Computed values

crystal; system; functional; remark; QCC C_Q for In-115 [MHz]
amorphous In-Ga mixed oxide with a molar In-to-Ga ratio of 2:1; "In atom (bonded to 5 O; 2.63 Å from the defect) at an O vacancy holding two H (charge +2; as one H on metal and a hydroxyl; the missing O was bonded to 2 In and 1 Ga; nearest metals Ga at 1.9 Å, In at 2.2 Å, In at 2.2 Å, In at 3.4 Å and In at 3.7 Å)"; LAK on r²SCAN geometries; "such values missed their lab check, which had only other elements; a learned potential made the glass"; 275
amorphous multicomponent oxide with In, Ga and Zn cations in a mole ratio of 3:2:1; "In atom (bonded to 6 O; 3.71 Å from the defect) at interstitial H (charge -1; as H on metal; nearest metals In at 1.8 Å, In at 1.9 Å, Ga at 2.9 Å, Ga at 3.0 Å and Ga at 3.1 Å)"; HSE06 on r²SCAN geometries; "such values missed their lab check, which had only other elements; a learned potential made the glass; usually not the lowest form at this charge; includes a lasting rearrangement of the glass"; -245
amorphous In-Zn mixed oxide with a molar In-to-Zn ratio of 2:1; "In atom (bonded to 4 O; to 5 O without the defect; 2.37 Å from the defect) at an O vacancy (charge +2; the missing O was bonded to 4 In; nearest metals In at 2.4 Å, In at 2.5 Å, In at 2.5 Å, In at 2.7 Å and Zn at 3.5 Å)"; LAK on r²SCAN geometries; "such values missed their lab check, which had only other elements; a learned potential made the glass"; 168